DFT-PBEsol predicts that InScO3 [P63/mmc] has an isotropic shear modulus μ (Hill approximation) of 60.85 GPa, an E_VRH of 162.6 GPa, an elastic constant C11 of 265.1 GPa, an elastic constant C12 of 171.8 GPa and an elastic constant C13 of 93.92 GPa.
SevenNet-0 (machine-learned potential) predicts that La3InS6 [R3] has an isotropic shear modulus μ (Hill approximation) of 15.00 GPa, an E_VRH of 41.47 GPa, an elastic constant C11 of 90.76 GPa, an elastic constant C12 of 60.42 GPa, an elastic constant C13 of 46.21 GPa and an elastic constant C33 of 61.72 GPa.
PET-OMat-S (machine-learned potential) predicts that Mg2Zn2S2SeTe [Pm] has an isotropic shear modulus μ (Hill approximation) of 20.04 GPa, an E_VRH of 53.16 GPa, a max. Γ phonon freq. (computed cell) of 336.6 1/cm, an E_mix (ref. Zn4S2SeTe and Mg4S2SeTe, both Pm) of -3.626 meV atom⁻¹, a Voigt-Reuss-Hill Poisson ratio ν_VRH of 0.326 and an isotropic aggregate VP of 4.547 km/s.
PET-MAD-S 1.6+D3(BJ) (machine-learned potential) predicts that Ca2ICl3 [Cm] has an isotropic shear modulus μ (Hill approximation) of 8.58 GPa, an E_VRH of 21.57 GPa, a max. Γ phonon freq. (computed cell) of 282.1 1/cm, an E_mix (ref. CaI2 and CaCl2, both R-3m) of 11.25 meV atom⁻¹ and a Voigt-Reuss-Hill Poisson ratio ν_VRH of 0.257.
PET-OMAD-S (machine-learned potential) gives RuAl2 [Pnma] an isotropic shear modulus μ (Hill approximation) of 95.88 GPa, an E_VRH of 240.9 GPa, a total-energy difference E − E_I4/mmm of 21.16 meV atom⁻¹, a Voigt-Reuss-Hill Poisson ratio ν_VRH of 0.256, an isotropic aggregate VP of 6.835 km/s and a polycrystalline shear wave velocity of 3.913 km/s.
PET-OMAD-S (machine-learned potential) gives SrMgAg2Si2 [P-3m1] an isotropic shear modulus μ (Hill approximation) of 32.87 GPa, an E_VRH of 84.21 GPa, an elastic constant C11 of 143.7 GPa, an elastic constant C12 of 55.97 GPa, an elastic constant C13 of 31.43 GPa and an elastic constant C33 of 82.35 GPa.
PET-OMat-S (machine-learned potential) gives CuAl5 [P2/m] an isotropic shear modulus μ (Hill approximation) of 28.96 GPa, an E_VRH of 78.17 GPa, a Voigt-Reuss-Hill Poisson ratio ν_VRH of 0.350, an isotropic aggregate VP of 5.932 km/s, a polycrystalline shear wave velocity of 2.852 km/s and an elastic-constant Debye temperature TD of 383.5 K.
PET-OMAD-S (machine-learned potential) gives ScHfCuZn [P4mm] an isotropic shear modulus μ (Hill approximation) of 40.85 GPa, an E_VRH of 107.7 GPa, an elastic constant C11 of 127.4 GPa, an elastic constant C12 of 81.07 GPa, an elastic constant C13 of 86.00 GPa and an elastic constant C33 of 129.8 GPa.
PET-MAD-S 1.6+D3(BJ) (machine-learned potential) gives K3RbF4 [Cmmm] an isotropic shear modulus μ (Hill approximation) of 19.44 GPa, an E_VRH of 49.46 GPa, a Voigt-Reuss-Hill Poisson ratio ν_VRH of 0.272, an isotropic aggregate VP of 4.555 km/s, a polycrystalline shear wave velocity of 2.549 km/s and an elastic-constant Debye temperature TD of 314.7 K.
MACE-MPA-0 (machine-learned potential) predicts that CuHgInTe2S [P1] has an isotropic shear modulus μ (Hill approximation) of 15.11 GPa, an E_VRH of 40.10 GPa, a max. Γ phonon freq. (computed cell) of 270.7 1/cm, an E_mix (ref. CuHgInTe3 and CuHgInS3, both Cm) of 15.93 meV atom⁻¹, a Voigt-Reuss-Hill Poisson ratio ν_VRH of 0.327 and an isotropic aggregate VP of 3.088 km/s.
PET-OMat-S (machine-learned potential) gives Sc4SiGeS2 [I-4m2] an isotropic shear modulus μ (Hill approximation) of 52.73 GPa, an E_VRH of 129.6 GPa, an elastic constant C11 of 188.3 GPa, an elastic constant C12 of 27.94 GPa, an elastic constant C13 of 23.94 GPa and an elastic constant C33 of 189.9 GPa.
PET-OMat-S (machine-learned potential) gives Pb3GeO8 [R-3] an isotropic shear modulus μ (Hill approximation) of 62.63 GPa, an E_VRH of 163.5 GPa, an elastic constant C11 of 240.7 GPa, an elastic constant C12 of 109.0 GPa, an elastic constant C13 of 74.43 GPa and an elastic constant C33 of 261.1 GPa.